DFT results

compound	symmetry	functional	result
ThCr2Si2-type BaPd2As2	I4/mmm	r²SCAN	electron occupation of the 4p subshell per arsenic atom 3.8; centroid of the occupied As 4p PDOS (E<sub>F</sub> = 0) -3.46 eV
MgPdAl<sub>2</sub>	Cmcm	r²SCAN	CIELAB lightness L* 80; a* value 5; b* (CIELAB color) 4; CIELAB chroma 6
C26H20Mn2N4O12P2	P-1	r2SCAN+rVV10	G 7.0 GPa; elastic modulus 18.5 GPa; Poisson's ratio ν 0.33; crystal density 1.86 g cm⁻³; modulus of hydrostatic compression 16.3 GPa; Ranganathan–Ostoja-Starzewski anisotropy index 2.7
Y<sub>2</sub>CoRhC	P4/mmm	r²SCAN	bulk modulus K 122 GPa
Ba<sub>4</sub>LaRu<sub>3</sub>O<sub>12</sub>	Cm	r²SCAN	net magnetic moment μ 0.0 Bohr magnetons per atom
La<sub>2</sub>Am	R-3m	r²SCAN	imaginary part of the interband dielectric function at 0.5 eV 67; imaginary part of the interband dielectric function at 0.75 eV 50; imaginary part of the interband dielectric function at 1 eV 41; imaginary part of the interband dielectric function at 1.25 eV 38; imaginary part of the interband dielectric function at 1.5 eV 34; imaginary part of the interband dielectric function at 2 eV 24
Sr<sub>2</sub>CaAu<sub>4</sub>Zn<sub>3</sub>	P-4m2	r²SCAN	Sr 4d PDOS at E<sub>F</sub> (states/eV/Sr atom) 0.59; Ca 3d PDOS at E<sub>F</sub> (states/eV/Ca atom) 0.59; Au 5d PDOS at E<sub>F</sub> (states/eV/Au atom) 0.050; Zn 3d PDOS at E<sub>F</sub> (states/eV/Zn atom) 0.006
Ca4PdAu3	I4/mmm	r²SCAN	reflectance (λ = 450 nm) 52 %; reflectance (λ = 550 nm) 56 %; reflectance (λ = 633 nm) 63 %; reflectance (λ = 650 nm) 66 %
RbNaScCl<sub>5</sub>	C2/c	r2SCAN+rVV10	E<sub>hull</sub> 58 meV/atom; cohesive energy of the solid 3.95 eV/atom; crystal density 2.42 g cm⁻³
Y<sub>3</sub>Sc<sub>4</sub>Ir<sub>4</sub>	Immm	r²SCAN	imaginary part of the interband dielectric function at 0.5 eV 58; imaginary part of the interband dielectric function at 0.75 eV 41; imaginary part of the interband dielectric function at 1 eV 31; imaginary part of the interband dielectric function at 1.25 eV 28; imaginary part of the interband dielectric function at 1.5 eV 25; imaginary part of the interband dielectric function at 2 eV 15
ThBeSn	P63/mmc	r²SCAN	ρλ product along the least favorable axis 46.6 ×10⁻¹⁶ Ω m²
Ca<sub>3</sub>SeO<sub>6</sub>	R-3	r²SCAN	electron effective mass m* 0.79 mₑ
Cs<sub>2</sub>Pu<sub>3</sub>O<sub>8</sub>(TeO<sub>3</sub>)<sub>2</sub>	P-1	r²SCAN	volume magnetization μ<sub>0M</sub> 0.057 T
Pb<sub>3</sub>In<sub>2</sub>Br<sub>8</sub>	C2/m	r2SCAN shifted to the HSE06 gap with spin–orbit coupling	n(0) 2.22; ε<sub>inf</sub> 4.94; refractive index at 589 nm 2.43; long-wavelength Δn 0.086; Δn(589 nm) 0.169; E<sub>onset</sub> (direct absorption, α = 1/μm) 2.47 eV
Pb<sub>2</sub>ZrTiO<sub>6</sub>	R3m	HSE	calculated energy band gap 3.9 eV
BaAlV<sub>2</sub>O<sub>8</sub>	P-3m1	r²SCAN	magnitude of the Al quadrupole coupling constant 1.01 MHz; position of the highest-frequency peak in the aluminum NQR spectrum 0.304 MHz; electric field gradient V<sub>zz</sub> at V 0.60 ×10²¹ V/m²; asymmetry parameter of the electric field gradient at V 0.00; magnitude of the V quadrupole coupling constant 0.750 MHz; position of the highest-frequency peak in the vanadium NQR spectrum 0.161 MHz
NiPdRhS<sub>4</sub>	Imma	r²SCAN	imaginary part of the interband dielectric function at 0.5 eV 46; imaginary part of the interband dielectric function at 0.75 eV 30; imaginary part of the interband dielectric function at 1 eV 24; imaginary part of the interband dielectric function at 1.25 eV 21; imaginary part of the interband dielectric function at 1.5 eV 17; imaginary part of the interband dielectric function at 2 eV 15
CuP<sub>2</sub>TeO<sub>8</sub>	P2<sub>1</sub>/m	r2SCAN shifted to the HSE06 gap	n(0) 1.79; ε<sub>inf</sub> 3.22; refractive index at 589 nm 1.83; long-wavelength Δn 0.167; Δn(589 nm) 0.195; Abbe value 33
Li<sub>6</sub>NIBr<sub>2</sub>	C2/m	r2SCAN shifted to the HSE06 gap	n(0) 1.84; ε<sub>inf</sub> 3.40; refractive index at 589 nm 1.90; long-wavelength Δn 0.042; Δn(589 nm) 0.047; Abbe value 19
C14H10Cl2N2	P21/c	r2SCAN+rVV10	volume 10 Å3/atom
Bi<sub>2</sub>NiZrO<sub>6</sub>	P2<sub>1</sub>/c	r2SCAN+U	net magnetic moment μ 0.0 Bohr magnetons per atom
LaPd<sub>4</sub>CuGa<sub>2</sub>	R-3m	r²SCAN	unscreened free-carrier plasma energy ħω_p 4.82 eV; lowest principal unscreened plasma frequency 3.84 eV; lowest bulk plasmon energy 12.08 eV; plasmonic quality factor −ε<sub>1</sub>/ε<sub>2</sub> at 633 nm 0.74; solar absorptance at zero transmittance 33 %; luminous transmittance of a 10 nm thick film 36 %
Mg14FeCrO16	Pmmm	r2SCAN+U	NN Mg–O separation 2.01 angstrom; NN Cr–O separation 2.07 angstrom; NN Fe–O separation 2.08 angstrom
NbV2Mo2	R-3m	r²SCAN	bulk modulus K 217 GPa